When the reaction O-H* + Hf(NO3)4 → O-Hf(NO3)3* + HNO3 at a full inhibitor layer of (dimethylamino)trimethylsilane (bound by SiMe3(NMe2) + H* → SiC3H9* + C2H7N; 2.5 per nm²) on amorphous HfO2 with 6.7 OH per nm² (1.19 nm² cell, gas at 10 Pa) is calculated with transition-state theory on r²SCAN+rVV10 (remark: not checked against measurements; from a constrained structure, not a true saddle; one patch of a glass that a learned potential made; with estimated vibrations), the log10 of the net rate per site in s⁻¹, ignoring competing reactions (150 °C) is -7.3, the log10 of the net rate per site in s⁻¹, ignoring competing reactions (250 °C) is -6.7 and the log10 of the net rate per site in s⁻¹, ignoring competing reactions (350 °C) is -6.2. When the reaction [C4H10O3P]* + HfI4 → I* + [C4H10O3P]HfI3* at a full inhibitor layer of butylphosphonic acid (bound by BuPO3H2 → PC4H10O3* + ½ H2; 5.4 per nm²), less one molecule per cell, on pristine Cu(111) (in-plane cell area 1.48 nm², pressure of the gas 10 Pa) is calculated with transition-state theory on optB88-vdW//r²SCAN+rVV10 (remark: not checked against measurements; a lower path may exist; from a constrained structure, not a true saddle; the reference layer relaxed to a lower form; the top may be a constrained point on the way into the layer; with estimated vibrations), the log10 of the net rate per site in s⁻¹, ignoring competing reactions (150 °C) is -23.1, the log10 of the net rate per site in s⁻¹, ignoring competing reactions (250 °C) is -18.9 and the log10 of the net rate per site in s⁻¹, ignoring competing reactions (350 °C) is -16.0. We ran transition-state theory on HSE06-D3(BJ)//r²SCAN+rVV10 on the reaction [C8H17O3P]H* + HfCl4 → [C8H17O3P]HfCl3* + HCl at a full inhibitor layer of octylphosphonic acid (bound by OctPO3H2 + OH* → PC8H18O3* + H2O; 4.1 per nm²) on a-SiO$_2$ with an OH site density of 4.1 sites/nm² (in-plane cell area 1.45 nm², pressure of the gas 10 Pa) (remark: not checked against measurements; a chelated product may be lower; a higher saddle may lie on the way; from a constrained structure, not a true saddle; one patch of a glass that a learned potential made; the separated products may be too high; the slab has a lower form; the top may be a constrained point on the way into the layer; with estimated vibrations) and found that its log10 of the net rate per site in s⁻¹, ignoring competing reactions (150 °C) is -1.7, its log10 of the net rate per site in s⁻¹, ignoring competing reactions (250 °C) is -1.5 and its log10 of the net rate per site in s⁻¹, ignoring competing reactions (350 °C) is -1.3. We ran transition-state theory on r²SCAN+rVV10 on the reaction C2H5S* → C2H4 + S* + H* at a full inhibitor layer of ethanethiol (bound by EtSH → C2H5S* + ½ H2; 5.0 per nm²) on bare TiN(100) (1.78 nm² cell) (remark: this method missed its lab check on layers' densities and losses; the loss may only thin the layer; with estimated vibrations) and found that its log10 of the net rate per site in s⁻¹, ignoring competing reactions (150 °C) is -12.7, its log10 of the net rate per site in s⁻¹, ignoring competing reactions (250 °C) is -7.8, its log10 of the net rate per site in s⁻¹, ignoring competing reactions (350 °C) is -4.4 and its log10 of the net rate per site in s⁻¹, ignoring competing reactions (450 °C) is -1.9. We ran transition-state theory on optB88-vdW//r²SCAN+rVV10 on the reaction Ru(tmm)(CO)3 → Ru(tmm)(CO)2* + CO* (Ru(tmm)(CO)3 = tricarbonyl(trimethylenemethane)ruthenium) at a full inhibitor layer of acetone (bound by acetone → C3H5O* + ½ H2; 4.4 per nm²) on pristine Ru(0001) (in-plane cell area 1.57 nm², pressure of the gas 10 Pa) (remark: not checked against measurements; from a constrained structure, not a true saddle; the inhibitors move aside, over an unknown barrier; the top may be a constrained point on the way into the layer; with estimated vibrations) and found that its log10 of the net rate per site in s⁻¹, ignoring competing reactions (150 °C) is 3.2, its log10 of the net rate per site in s⁻¹, ignoring competing reactions (250 °C) is 2.4 and its log10 of the net rate per site in s⁻¹, ignoring competing reactions (350 °C) is 1.8. We ran transition-state theory on optB88-vdW//r²SCAN+rVV10 on the reaction O-H* + MoO2Cl2 → O-MoO2Cl* + HCl at a full inhibitor layer of ethanol (bound by EtOH + OH* → C2H5O* + H2O; 3.4 per nm²), less one molecule per cell, on amorphous MoO3 with 4.1 OH per nm² (a model of molybdenum's native oxide) (1.46 nm² cell, gas at 10 Pa) (remark: not checked against measurements; a structure isn't fully relaxed; from a constrained structure, not a true saddle; one patch of a glass that a learned potential made; with estimated vibrations) and found that its log10 of the net rate per site in s⁻¹, ignoring competing reactions (250 °C) is 1.2, its log10 of the net rate per site in s⁻¹, ignoring competing reactions (400 °C) is 0.7 and its log10 of the net rate per site in s⁻¹, ignoring competing reactions (550 °C) is 0.4.